{"formula": "Sr2F5", "sg": "R3m", "xc": "r2SCAN", "shear modulus [GPa]": 31, "Young's modulus [GPa]": 80}